{"compound": "SiO2 on Si(001)", "system": "Si atom (bonded to 3 O at 1.60 to 1.61 Å and 1 Cl at 2.02 Å; bonded to the added Cl; 3.8 Å into the amorphous SiO2 from the interface) at an O dangling bond (backed by one Si) with Cl in place of the O (charge 0; 4.0 Å into the amorphous SiO2 from the interface) in a stack", "method": "r2SCAN ΔSCF on HSE06 geometries", "remark": "atoms' shifts narrowly missed their lab check; one small model of the interface; the frozen core made Si's shifts 12% too large in test molecules", "defect-induced shift in the Si 2p binding energy of the same atom [eV]": 0.37}